Simulation summary

compound	case	method	remark	result
exchange equilibrium [SiO2(OH)2]^2- + C7H6O3 <=> [SiO(C7H4O3)(OH)2]^2- + H2O in aqueous medium	ligand, in any protonation state: salicylate	PBE0-D3(BJ)/SMD//B3LYP-D4 with no outer waters	not checked against measurements, and ωB97M-V/SMD's mean absolute error on binding constants is 9.3 log units	log10 of the equilibrium constant at 25 °C 12.6
reaction [CrO2(OH)2] + C3H4O4 ⇌ [CrO2(C3H3O4)(OH)] + H2O in aqueous solution	ligand, in any protonation state: malonate	r2SCAN-D4/SMD//B3LYP-D4 with no outer waters	not checked against measurements, and ωB97M-V/SMD's mean absolute error on binding constants is 9.3 log units	log10 of the equilibrium constant at 25 °C -4.7
formation of [Te(C4H4O6)(OH)2] from [TeO(OH)2(H2O)] and C4H6O6 in aqueous solution with release of 2 H2O	ligand, in any protonation state: L-tartrate	r2SCAN-D4/SMD//B3LYP-D4 with no outer waters	not checked against measurements, and ωB97M-V/SMD's mean absolute error on binding constants is 9.3 log units	log10 of the equilibrium constant at 25 °C 7.0
exchange equilibrium [Hf(OH)6]^2- + C9H7NO <=> [Hf(C9H6NO)(OH)5]^2- + H2O in aqueous medium	ligand, in any protonation state: 8-hydroxyquinolinate	PBE0-D3(BJ)/SMD//B3LYP-D4 with no outer waters	not checked against measurements, and ωB97M-V/SMD's mean absolute error on binding constants is 9.3 log units	log10 of the equilibrium constant at 25 °C 1.5
[Zr(C2H5NO2)(OH)2(H2O)4]²⁺ + C2H5NO2 = [Zr(C2H4NO2)(C2H5NO2)(OH)(H2O)3]²⁺ + 2 H2O (aqueous)	ligand, in any protonation state: glycinate	ωB97M-V/C-PCM//B3LYP-D4 with no outer waters	not checked against measurements, and ωB97M-V/SMD's mean absolute error on binding constants is 9.3 log units	log10 of the equilibrium constant at 25 °C 6.5
aqueous equilibrium [MoO(OH)4]⁻ + HF ⇌ [MoOF(OH)3(H2O)]⁻	-	ωB97M-V/SMD//B3LYP-D4 with no outer waters	not checked against measurements, and ωB97M-V/SMD's mean absolute error on binding constants is 9.3 log units	log10 of the equilibrium constant at 25 °C 5.7; standard Gibbs energy of reaction at 25 °C -32.5 kJ/mol
reaction [Ge(OH)4] + C6H6O ⇌ [Ge(C6H5O)(OH)3(H2O)] in aqueous solution	ligand, in any protonation state: phenolate	ωB97M-V/C-PCM//B3LYP-D4 with no outer waters	not checked against measurements, and ωB97M-V/SMD's mean absolute error on binding constants is 9.3 log units	log10 of the equilibrium constant at 25 °C -6.0